{"compound": "ScCoC2", "space_group": "P4/nmm", "method": "r2SCAN+SOC", "remark": "The undoped crystal's own electrons and holes change the coefficient by 10 μV/K or more up to 10²⁰ per cm³ at 300 K, up to 10²¹ at 600 K and up to 10²¹ at 900 K, and the second set's often at heavier doping and lower temperature too. Those values, of which some even have their sign reversed, hang on the overlap, and on giving electrons and holes the same relaxation time. r2SCAN can close a real gap", "undoped carriers of each sign (300 K) [per cm³]": 1.8e+21, "undoped carriers of each sign (600 K) [per cm³]": 1.9e+21, "undoped carriers of each sign (900 K) [per cm³]": 2e+21}
{"compound": "Cd4Te3Se", "space_group": "#215", "method": "HSE06+SOC", "undoped carriers of each sign (600 K) [per cm³]": 1.4e+14, "undoped carriers of each sign (900 K) [per cm³]": 1.2e+16}